Within PW6B95-D3(BJ)//ωB97X-D3(BJ), the product complex of the gas-phase abstraction MoO2Br2 + CH3 → MoO2Br + CH3Br (doublet) (remark: not checked against measurements) is found to have an enthalpy relative to the separated reactants at 298 K of -17.3 kJ/mol. Within PBE0-D3(BJ)//ωB97X-D3(BJ), the product complex of the gas-phase ligand exchange Pt(CH3)2(cod) + AlCl3 → Pt(CH3)(cod)Cl + Al(CH3)Cl2 (singlet; cod: 1,5-cyclooctadiene) (remark: not checked against measurements) is found to have an enthalpy relative to the separated reactants at 298 K of -102.2 kJ/mol. Within PW6B95-D3(BJ)//ωB97X-D3(BJ), the reactant complex of the gas-phase abstraction Ir(acac)(CO)2 + OH → Ir(CH3C(O)CHC(CH2)O)(CO)2 + H2O (doublet; acac: acetylacetonate) (remark: not checked against measurements) is found to have an enthalpy relative to the separated reactants at 298 K of -97.0 kJ/mol. Within r²SCAN-D4//ωB97X-D3(BJ), the reactant complex of the gas-phase protolysis SiF4 + N2H4 → SiF3NHNH2 + HF (singlet) (remark: not checked against measurements) is found to have an enthalpy relative to the separated reactants at 298 K of -50.5 kJ/mol. Within r²SCAN-D4//ωB97X-D3(BJ), the product complex of the gas-phase abstraction Co(tmeda)Cl2 + SiH3 → Co(tmeda)Cl + SiH3Cl (triplet; tmeda: tetramethylethylenediamine) (remark: not checked against measurements; spin-contaminated) is found to have an enthalpy relative to the separated reactants at 298 K of -140.3 kJ/mol. the product complex of the gas-phase reaction Hf(CH3O)(MeCp)2(CH3) + SiH(NH2)3 → HfH(CH3O)(MeCp)2 + Si(CH3)(NH2)3 (singlet; second reactant: a molecular model of a hydride on nitride; surface modeled: silicon nitride) was studied in PBE0-D3(BJ)//ωB97X-D3(BJ) (remark: not checked against measurements), where its enthalpy relative to the separated reactants at 298 K equals -58.1 kJ/mol. an intermediate of the gas-phase ligand exchange NiCp2 + AlH3 → NiHCp + AlH2Cp (triplet, with both the old and the new bonds) was studied in PBE0-D3(BJ)//ωB97X-D3(BJ) (remark: not checked against measurements), where its enthalpy relative to the separated reactants at 298 K equals -66.9 kJ/mol. the RhCl(CO)···HI precursor complex on the gas-phase oxidative-addition pathway to RhHClI(CO) (triplet) was studied in r²SCAN-D4//ωB97X-D3(BJ) (remark: not checked against measurements), where its enthalpy relative to the separated reactants at 298 K equals -56.2 kJ/mol. Within ωB97M-V//ωB97X-D3(BJ), the initial complex formed between AlH(CH$_3$)$_2$ and HCOOH in the gas phase before protolytic cleavage to AlH(HCOO)(CH$_3$) and CH$_4$ (singlet) (remark: not checked against measurements) is found to have an enthalpy relative to the separated reactants at 298 K of -81.9 kJ/mol. the product complex of the gas-phase ligand exchange Ir(hfac)(CO)2 + AlH3 → IrH(CO)2 + AlH2(hfac) (singlet; hfac: hexafluoroacetylacetonate) was studied in PW6B95-D3(BJ)//ωB97X-D3(BJ) (remark: not checked against measurements), where its enthalpy relative to the separated reactants at 298 K equals -279.4 kJ/mol. Within ωB97M-V//ωB97X-D3(BJ), the complex of Zr(SiHCl$_2$)Cl$_3$ with HCl resulting from gas-phase silyl group transfer between ZrCl$_4$ and SiH$_2$Cl$_2$ (singlet) (remark: not checked against measurements) is found to have an enthalpy relative to the separated reactants at 298 K of 155.9 kJ/mol. the initial complex formed between BCl$_3$ and CH$_3$OH in the gas phase before protolytic cleavage to BCl$_2$OCH$_3$ and HCl (singlet) was studied in PW6B95-D3(BJ)//ωB97X-D3(BJ) (remark: not checked against measurements), where its enthalpy relative to the separated reactants at 298 K equals -44.0 kJ/mol. Within ωB97M-V//ωB97X-D3(BJ), the CuI···NH$_3$ precursor complex on the gas-phase oxidative-addition pathway to CuH(NH$_2$)I (singlet) (remark: not checked against measurements) is found to have an enthalpy relative to the separated reactants at 298 K of -148.1 kJ/mol. Within PBE0-D3(BJ)//ωB97X-D3(BJ), the reactant-complex minimum on the gas-phase potential energy surface for the protolysis Zn(C2H5)2 + (CH3)2NNH2 → Zn(CH3N(CH3)NH)(C2H5) + C2H6 (singlet) (remark: not checked against measurements) is found to have an enthalpy relative to the separated reactants at 298 K of -43.1 kJ/mol. a ligand-transfer intermediate in the gas-phase reaction B(CH$_3$)$_3$ + BH$_3$ → BH(CH$_3$)$_2$ + BH$_2$CH$_3$ (singlet, with both the old and the new bonds) was studied in PBE0-D3(BJ)//ωB97X-D3(BJ) (remark: not checked against measurements), where its enthalpy relative to the separated reactants at 298 K equals -95.2 kJ/mol. Within PW6B95-D3(BJ)//ωB97X-D3(BJ), the reactant complex of the gas-phase reaction Hf(CH3O)3Cp + cyclo[OSiH2OSiH2] → Hf(OSiH2OSiH2OCH3)(CH3O)2Cp (singlet; second reactant: a molecular model of a siloxane ring of two Si; surface modeled: silica) (remark: not checked against measurements) is found to have an enthalpy relative to the separated reactants at 298 K of -60.6 kJ/mol. Within PW6B95-D3(BJ)//ωB97X-D3(BJ), the RhCl(CO)···N$_2$H$_4$ precursor complex on the gas-phase oxidative-addition pathway to Rh(NH$_2$)$_2$Cl(CO) (triplet) (remark: not checked against measurements) is found to have an enthalpy relative to the separated reactants at 298 K of -93.2 kJ/mol. Within r²SCAN-D4//ωB97X-D3(BJ), a reaction intermediate (MoOCl$_4$ + BCl$_3$ → Mo(BCl$_2$O)Cl$_5$, addition, gas phase) (singlet, with both the old and the new bonds) (remark: not checked against measurements) is found to have an enthalpy relative to the separated reactants at 298 K of 19.1 kJ/mol. Within ωB97M-V//ωB97X-D3(BJ), the initial complex formed between IrCl(CO)$_3$ and N$_2$H$_4$ in the gas phase before protolytic cleavage to Ir(NH$_2$NH)(CO)$_3$ and HCl (singlet) (remark: not checked against measurements) is found to have an enthalpy relative to the separated reactants at 298 K of -29.4 kJ/mol. Within PW6B95-D3(BJ)//ωB97X-D3(BJ), the initial complex formed by InCl$_3$ and SiH$_2$Cl$_2$ en route to In(SiHCl$_2$)Cl$_2$ and HCl via gas-phase silylation (singlet) (remark: not checked against measurements) is found to have an enthalpy relative to the separated reactants at 298 K of -34.4 kJ/mol. the product complex of the gas-phase ligand exchange Rh(acac)(cod) + BH3 → RhH(cod) + BH2OC(CH3)(CHC(CH3)(O)) (singlet; acac: acetylacetonate, cod: 1,5-cyclooctadiene) was studied in r²SCAN-D4//ωB97X-D3(BJ) (remark: not checked against measurements), where its enthalpy relative to the separated reactants at 298 K equals -121.0 kJ/mol. the reactant complex of the gas-phase reaction WF6 + Si(NH2)3 → WF5 + SiF(NH2)3 (doublet; second reactant: a molecular model of a K centre, which is a threefold Si with an unpaired electron; surface modeled: silicon nitride) was studied in ωB97M-V//ωB97X-D3(BJ) (remark: not checked against measurements; strong spin-orbit coupling is left out), where its enthalpy relative to the separated reactants at 298 K equals -8.8 kJ/mol. the initial complex formed by ScBr$_3$ and Si$_2$H$_6$ en route to Sc(SiH$_3$)Br$_2$ and SiH$_3$Br via gas-phase silylation (singlet) was studied in r²SCAN-D4//ωB97X-D3(BJ) (remark: not checked against measurements), where its enthalpy relative to the separated reactants at 298 K equals -47.5 kJ/mol. the product complex of the gas-phase ligand exchange WCl5 + Zn(C2H5)2 → W(C2H5)Cl4 + Zn(C2H5)Cl (doublet) was studied in ωB97M-V//ωB97X-D3(BJ) (ωB97X-V for some structures) (remark: not checked against measurements; strong spin-orbit coupling is left out), where its enthalpy relative to the separated reactants at 298 K equals -159.7 kJ/mol. Within PW6B95-D3(BJ)//ωB97X-D3(BJ), the reactant adduct of the vapor-phase abstraction step GeCl$_2$ + SiH$_3$ → GeCl + SiH$_3$Cl (doublet) (remark: not checked against measurements) is found to have an enthalpy relative to the separated reactants at 298 K of -111.1 kJ/mol. an intermediate along the protonolysis pathway AlCl3(g) + N2H4(g) → Al(NH2NH)Cl2(g) + HCl(g) (singlet, whose only reacting bonds are the old H-N and the new Al-N, off the path) was studied in r²SCAN-D4//ωB97X-D3(BJ) (remark: not checked against measurements), where its enthalpy relative to the separated reactants at 298 K equals -11.0 kJ/mol. Within PBE0-D3(BJ)//ωB97X-D3(BJ), the reactant-complex minimum on the gas-phase potential energy surface for the protolysis AlCl3 + HN(CH3)2 → Al(N(CH3)2)Cl2 + HCl (singlet) (remark: not checked against measurements) is found to have an enthalpy relative to the separated reactants at 298 K of -181.8 kJ/mol. a gas-phase ligand-exchange intermediate (reactants TiI4 + BCl3, products TiClI3 + BCl2I) (singlet, with both the old and the new bonds) was studied in PBE0-D3(BJ)//ωB97X-D3(BJ) (remark: not checked against measurements), where its enthalpy relative to the separated reactants at 298 K equals 27.6 kJ/mol. Within PBE0-D3(BJ)//ωB97X-D3(BJ), the product complex of the gas-phase ligand exchange SiHCl3 + AlH3 → SiH2Cl2 + AlH2Cl (singlet) (remark: not checked against measurements) is found to have an enthalpy relative to the separated reactants at 298 K of -104.6 kJ/mol. Within PBE0-D3(BJ)//ωB97X-D3(BJ), the product complex of the gas-phase ligand exchange IrF6 + SiH2Cl2 → IrClF5 + SiH2ClF (quartet) (remark: not checked against measurements; strong spin-orbit coupling is left out) is found to have an enthalpy relative to the separated reactants at 298 K of -77.3 kJ/mol. a ligand-transfer intermediate in the gas-phase reaction Rh(CH$_2$CHCH$_2$)$_3$ + Al(C$_2$H$_5$)$_3$ → Rh(CH$_2$CHCH$_2$)$_2$(C$_2$H$_5$) + Al(CH$_2$CHCH$_2$)(C$_2$H$_5$)$_2$ (singlet, with both the old and the new bonds) was studied in PBE0-D3(BJ)//ωB97X-D3(BJ) (remark: not checked against measurements), where its enthalpy relative to the separated reactants at 298 K equals -9.3 kJ/mol. the reactant-complex minimum on the gas-phase potential energy surface for the oxidative addition RhCl(PF3)2 + N2H4 → Rh(NH2)2Cl(PF3)2 (singlet) was studied in PW6B95-D3(BJ)//ωB97X-D3(BJ) (remark: not checked against measurements), where its enthalpy relative to the separated reactants at 298 K equals -150.3 kJ/mol.